{"compound": "Sc-doped, O-deficient tetragonal ZrO2 (P42/nmc) with Sc on 6.25% of cation sites and compensating vacancies on 1.56% of O sites", "system": "clamped to the polar phase's (111) plane at +3% biaxial strain, in its own lowest orientation, one quasi-random Zr30Sc2O63 cell", "method": "r²SCAN+rVV10", "remark": "this method missed its lab check; the polar phase is strongly distorted; the tetragonal cell is distorted, and is tetragonal only on average", "energy relative to the polar orthorhombic Pca2_1 film [meV per formula unit]": -9.7}
{"compound": "the aqueous oxidation of the Si-Si bond of SiH3-SiH3 (a cluster model of silicon) by peracetic acid with HF", "system": "3 further explicit waters, etchant at 1 mol/L, its parts already together, one-step oxidation", "method": "ωB97M-V/SMD//B3LYP-D4", "remark": "this method missed its lab check", "electronic energy of the pre-reaction complex with respect to the separated reactants [kJ mol⁻¹]": -15.6, "electronic energy of the transition state relative to the separated reactants (2 Si-O bonds form, Si-Si breaks, O-O breaks and 4 H transfers) [kJ/mol]": 76.4, "electronic energy change from the isolated reactants to the product complex [kJ mol⁻¹]": -541.4}
{"compound": "low-cristobalite SiO2(101) carrying 4.9 single (Q³) SiOH groups per 100 Å²", "system": "reaction O-H* + AlHMe2 → O-AlMe2* + H2 (first ligand exchange), 1.63 nm² cell", "method": "RPBE//r²SCAN+rVV10", "remark": "not checked against measurements", "reactant adsorption energy (negative if bound) [eV]": -0.60, "ΔE_rxn (separated reactants → separated products) [eV]": -1.47, "reaction energy from separated reactants to separated products at the most favorable site found [eV]": -1.64, "reaction energy ΔE_r before product desorption, referenced to the separated reactants [eV]": -1.47, "desorption energy E_des of the gaseous product [eV]": -0.01}
{"compound": "SiHI3 adsorbate on the silicon-terminated (112) face of tetragonal-phase MoSi2", "method": "optB88-vdW//rev-vdW-DF2", "remark": "the same calculation in rev-vdW-DF2 missed its lab check; a pose with a barely broken bond is lower; some starts fell apart, so it may be short-lived", "adsorption energy, with more negative values meaning stronger binding [eV]": -0.88, "formation energy taking HI(g), SiH4(g) and H2(g) as reference states [eV]": -2.94}